DFT results

compound, case, method, remark, ¹⁷O QCC (C_Q) [MHz]
amorphous oxide with a metal composition of In:Ga:Zn = 2:1:2, "O atom (bonded to 1 In and 2 Zn; to 2 In and 2 Zn without the defect; 3.03 Å from the defect) at interstitial H (charge -1; as H on metal; nearest metals Zn at 1.6 Å, In at 1.9 Å, Ga at 3.4 Å, Zn at 3.5 Å and Zn at 3.5 Å)", LAK on r2SCAN geometries, "such values missed their lab check; a learned potential made the glass; usually not the lowest form at this charge; the sign means little, as η is near 1", 3.51